Calculated properties

According to LAK on r2SCAN geometries, an O atom (bonded to 1 In and 2 Zn at 1.89 to 2.08 Å) in amorphous InGaZnO4 cooled from the melt at 270 K/ps (no defects, quench #6) (remark: such values missed their lab check; a learned potential made the glass) has a C_Q (e²qQ/h) of ¹⁷O of 4.12 MHz.

According to HSE06 on r2SCAN geometries, an O atom (bonded to 1 In and 2 Ga; 3.39 Å from the defect) at an O vacancy holding one H (charge +1; as H on metal; the missing O was bonded to 3 Ga; nearest metals Ga at 1.7 Å, Ga at 1.9 Å, Ga at 2.0 Å, Zn at 3.5 Å and Zn at 3.5 Å) in In-Ga-Zn oxide (amorphous, 1:3:2 metal atomic ratio) (remark: such values missed their lab check; a learned potential made the glass; the sign means little, as η is near 1) has a C_Q (e²qQ/h) of ¹⁷O of 3.82 MHz.